r2SCAN+rVV10 gives the tetragonal Mn$_2$Au(001)/cubic Si(111) interface (remark: this method failed a lab check: work of separation) a W$_{sep}$ of 2.57 J/m^2.

r2SCAN+rVV10 with HSE06 band edges gives orthorhombic SrZrO$_3$(010) with a cubic YPt$_3$(100) overlayer (remark: this method failed a lab check: a barrier's change between two metals on one substrate) a Φ$_{Bn}$ of 1.47 eV and a Φ$_{Bp}$ of 3.83 eV.

r2SCAN+rVV10 with HSE06 band edges gives tetragonal BaTe$_2$(101) on top of tetragonal Ba$_2$OTe(001) a VBO (film − the substrate) of 0.905 eV and a CBO (film − the substrate) of -0.431 eV.

r2SCAN+rVV10 predicts that the tungsten carbide-structured MoC(10$\bar{1}$0)–CoAl(110) interface has a W$_{sep}$ of 4.43 J/m^2, a W$_{ad}$ (capped at 2γ_metal) of 4.43 J/m^2, an equilibrium wetting angle θ$_{eq}$ of 48.9 degrees and a film–substrate separation of 1.61 angstrom.

DFT (r2SCAN) predicts that strontium calcium oxide (Sr$_2$CaO$_3$) (#164) has a magnetic moment of 0.00 Bohr magnetons per atom.

r2SCAN+rVV10 predicts that PtTe$_2$/MoSe$_2$ bilayer has an E$_b$ of 15.8 meV/Å², an interfacial distance of 3.61 angstrom and an interface dipole of -0.0669 eV.

HSE06 + spin-orbit coupling gives In0.1875Al0.375Ga0.4375As/In0.25Al0.25Ga0.5As0.8125Sb0.1875 on GaAs(001) a CBO (second layer − the first layer) of -0.107 eV, a VBO (first layer − the second layer) of -0.433 eV, a computed band gap E$_g$ of the first layer of 1.60 eV and a computed band gap E$_g$ of the second layer of 1.06 eV.

r2SCAN+rVV10 predicts that the cubic NdCd(100)/orthorhombic Rh$_2$O$_3$(100) interface (remark: this method failed a lab check: work of separation) has a W$_{sep}$ of 5.09 J/m^2.

DFT (r2SCAN) predicts that intermetallic HgCd$_2$ (#139) has a B$_0$ of 49 GPa.

DFT (r2SCAN) gives MoNi on amorphous ZrO2 (remark: a learned potential made the glass; this method failed a lab check: effective work function on HfO₂) an effective work function (EWF) of 4.20 eV.

r2SCAN+rVV10 gives the trigonal BaMg$_2$Sb$_2$(10$\bar{1}$1)/trigonal Sm$_2$O$_2$S(01$\bar{1}$1) interface a W$_{sep}$ of 0.731 J/m^2, a shortest distance across the interface of 1.96 angstrom and an interface dipole of 0.282 eV.

r2SCAN+rVV10 predicts that the cubic AlSb(111)A/rhombohedral SnSb$_2$Te$_4$(0001) interface, lattice match 2 has a W$_{sep}$ of 0.489 J/m^2, a shortest distance across the interface of 2.81 angstrom and an interface dipole of 0.0959 eV.

r2SCAN+rVV10 with HSE06 band edges gives tetragonal ZnGa$_2$Te$_4$(001) on top of tetragonal AgGaSe$_2$(101) a VBO (film − the substrate) of 0.329 eV and a CBO (film − the substrate) of 0.479 eV.

r2SCAN+rVV10 with HSE06 band edges predicts that Fm-3m PaAs(100) on I4/mmm BaO2(001) (remark: this method failed a lab check: a barrier's change between two metals on one substrate) has a Φ$_{Bn}$ of 2.66 eV and a Φ$_{Bp}$ of 1.19 eV.

r2SCAN+rVV10 predicts that the tetragonal Ta$_2$Si(101)/monoclinic MgWO$_4$(010) interface (remark: this method failed a lab check: work of separation) has a W$_{sep}$ of 1.16 J/m^2.

DFT (r2SCAN) gives the (221) surface of neodymium scandium silicide (Nd$_2$ScSi$_2$) (#127) a surface energy σ of 1.30 J/m^2.